Within PBEsol, monoclinic V2WC3 in Cm is found to have a volume per atom of 9.5 Å³/atom.

tetragonal Al2PtMo in P4/mmm (-1% equibiaxial strain in (001)) was studied in PET-MAD-S 1.6 (machine-learned potential), where its volume per atom equals 14.5 Å³/atom.

Within PBE0-1/3, Ag2HgSnS3Se in Cm is found to have a calculated minimum direct energy gap of 1.998 eV.

Within LDA, orthorhombic GaAu2Pd in Fmmm (remark: doubtful: it includes the strain energy of another functional's geometry) is found to have a ΔHf of -0.29 eV atom⁻¹.

trigonal ZnHg2MgTe4 in P3m1 (under +2.25% shear between [11-20] and [0001]) was studied in HSE06, where its calculated minimum direct energy gap equals 0.856 eV, its strain energy per atom equals 0.713 meV atom⁻¹ and its shear stress equals 0.304 GPa.

Within MS0, rhombohedral Mg3HgTeSe3 in R3m is found to have a ΔHf of -1.01 eV atom⁻¹.

orthorhombic TiHfSi in Fmmm was studied in SOGGA, where its ΔHf equals -0.78 eV atom⁻¹.

Within SevenNet-l3i5 (machine-learned potential), monoclinic BaHBrCl in Pm (under an applied pressure of 1 GPa) (remark: without LO-TO splitting) is found to have a top zone-centre optical mode of 4329 1/cm.

Within MN12-SX, tetragonal Bi2Ca2Sr2S in I4/mmm (-4.5% strain applied along the [001] axis) is found to have a calculated bandgap energy of 1.26 eV.

Pb4S2SeTe in P4mm (+1.5% uniaxial strain along [100]) was studied in PET-OMAD-S (machine-learned potential), where its strain energy per atom equals 0.737 meV atom⁻¹ and its applied uniaxial stress (σ > 0 for tension) equals 0.558 GPa.

Within PBEsol, tetragonal Pd3NbMg2 in P4/mmm is found to have a B0 of 132 GPa.

Within PET-OMat-S (machine-learned potential), tetragonal Hg4SSe2Te in P-4m2 (constrained to the Cd4SSe2Te lattice) is found to have a lowest optical-branch frequency at the BZ center (negative for an imaginary mode) of 14.39 1/cm.

Within PBEsol0, rhombohedral RhKTe2 in R-3m is found to have a calculated minimum direct energy gap of 1.997 eV.

orthorhombic SnGe2SiO8 in Immm was studied in PET-OMAD-S (machine-learned potential) (remark: without LO-TO splitting), where its top zone-centre optical mode equals 844 1/cm.

Within rev-vdW-DF2, Cs2Na2HfTe4 in C222 is found to have a calculated minimum direct energy gap of 1.967 eV.

monoclinic HgN2 in C2/m was studied in LDA, where its calculated minimum direct energy gap equals 1.255 eV.

monoclinic Al4S4TeSe in Cm was studied in PET-MAD-S 1.6+D3(BJ) (machine-learned potential), where its B0 equals 33 GPa.

Within PBEsol, rhombohedral SnIn2Ni3 in R32 is found to have an electronic density of states near the Fermi level (within about 0.4 eV) of 0.507 states/eV per atom, a G_Hill of 35.13 GPa, an E_Hill of 95.74 GPa, a max. Γ phonon freq. (computed cell) of 236.7 1/cm, a VRH Poisson's ratio of 0.363 and a longitudinal sound velocity vl (polycrystalline) of 4.361 km/s.

Sc4InGaN6 in C2/m was studied in PBEsol, where its CBM effective mass equals 0.41 m0.

hexagonal Ni6HfGe in P-6m2 was studied in PBEsol, where its B0 equals 205 GPa.

orthorhombic Pd5Mn in Cmmm was studied in r2SCAN (remark: without LO-TO splitting), where its top zone-centre optical mode equals 214 1/cm.

orthorhombic BaSI in Immm was studied in TASK, where its CBM effective mass equals 0.84 m0.

D022 Al3V (+1.6% strain applied along the [100] axis) was studied in LDA (remark: without LO-TO splitting), where its top zone-centre optical mode equals 396 1/cm.

orthorhombic Al2InAs3 in Imm2 (under an applied pressure of 4 GPa) was studied in PBEsol0, where its calculated minimum direct energy gap equals 2.696 eV.

Within r²SCAN+D3(BJ), rhombohedral SiCl3 in R-3 is found to have a volume per atom of 28.8 Å³/atom.

ScMoN3 in Pmc21 was studied in PBEsol (remark: without LO-TO splitting), where its top zone-centre optical mode equals 891 1/cm.

NiAu2CuSn2 in Immm (at 4 GPa) was studied in PBEsol, where its lowest optical-branch frequency at the BZ center (negative for an imaginary mode) equals 55.65 1/cm.

orthorhombic GaHf2P in Cmcm was studied in PBEsol, where its Debye characteristic temperature from elastic data equals 307.2 K.

orthorhombic Re2Fe2TiSc in Imm2 was studied in r2SCAN (remark: doubtful), where its electronic density of states near the Fermi level (within about 0.4 eV) equals 0.664 states/eV per atom, its spin polarisation of the electronic states near the Fermi level equals 17.26 %, its max. Γ phonon freq. (computed cell) equals 339.8 1/cm and its largest on-site spin moment equals 2.549 μ_B.

Within LDA, SC16 GaAs (remark: doubtful: it includes the strain energy of another functional's geometry) is found to have a ΔHf of -0.20 eV atom⁻¹. Measurements on GaAs (F-43m) find a formation enthalpy of -71 kJ/mol (298 K).

tetragonal CoRuZrSc in P4mm was studied in TPSS, where its electronic density of states near the Fermi level (within about 0.2 eV) equals 0.426 states/eV per atom and its average Fermi velocity equals 3.425 10⁵ m/s.

Within HISS, tetragonal AlGa3La in I4mm is found to have an electronic density of states near the Fermi level (within about 0.2 eV) of 0.270 states/eV per atom.